First-principles data

Within r²SCAN, La2PdPtZn (#11) is found to have a σ_abs/V for a small spherical nanoparticle in water at λ = 400–700 nm of 19 μm²/μm³ and a σ_abs/V for a small spherical nanoparticle in water at λ = 700–1350 nm of 6.2 μm²/μm³.

Within r²SCAN, Ca2TiPt3Ge4 (#115) is found to have a σ_abs/V for a small spherical nanoparticle in water at λ = 400–700 nm of 22 μm²/μm³ and a σ_abs/V for a small spherical nanoparticle in water at λ = 700–1350 nm of 5.9 μm²/μm³.

Within r²SCAN, SrCoN (#131) is found to have a σ_abs/V for a small spherical nanoparticle in water at λ = 400–700 nm of 17 μm²/μm³ and a σ_abs/V for a small spherical nanoparticle in water at λ = 700–1350 nm of 5.5 μm²/μm³.

La2AgAl7 (P-4m2) was studied in r²SCAN, where its σ_abs/V for a small spherical nanoparticle in water at λ = 400–700 nm equals 12 μm²/μm³ and its σ_abs/V for a small spherical nanoparticle in water at λ = 700–1350 nm equals 3.8 μm²/μm³.

Within r²SCAN, SrPdAuSi2 (#119) is found to have a σ_abs/V for a small spherical nanoparticle in water at λ = 400–700 nm of 26 μm²/μm³ and a σ_abs/V for a small spherical nanoparticle in water at λ = 700–1350 nm of 7.3 μm²/μm³.

Au3Zn (#64) was studied in r²SCAN, where its σ_abs/V for a small spherical nanoparticle in water at λ = 400–700 nm equals 21 μm²/μm³ and its σ_abs/V for a small spherical nanoparticle in water at λ = 700–1350 nm equals 1.6 μm²/μm³.

Within r²SCAN, Co2Al2Si (#164) is found to have a σ_abs/V for a small spherical nanoparticle in water at λ = 400–700 nm of 17 μm²/μm³ and a σ_abs/V for a small spherical nanoparticle in water at λ = 700–1350 nm of 9.0 μm²/μm³.

LaAgSb (#194) was studied in r2SCAN+rVV10, where its σ_abs/V for a small spherical nanoparticle in water at λ = 400–700 nm equals 12 μm²/μm³ and its σ_abs/V for a small spherical nanoparticle in water at λ = 700–1350 nm equals 3.0 μm²/μm³.